According to r²SCAN, Lu12Pd7 in Im-3 has a maximum atomic magnetic moment μ_max of 0.07 μ_B, a magnetic polarization J of 0.09 T, an absolute value of the spin polarization at EF of 53 % and a lowest energy among non-FM spin configurations, referenced to FM of 7.1 meV per magnetic atom. According to r²SCAN, Hf5Tl in P-62m has a ΔEf of 0.03 eV atom⁻¹. At the r²SCAN level, TlTaS3 in Cmc21 shows a ΔEf of -0.92 eV atom⁻¹. At the r2SCAN+rVV10 level, Na2OsF6 in P-31m shows a maximum atomic magnetic moment μ_max of 1.01 μ_B, a magnetic polarization J of 0.20 T and a lowest energy among non-FM spin configurations, referenced to FM of 0.0 meV per magnetic atom.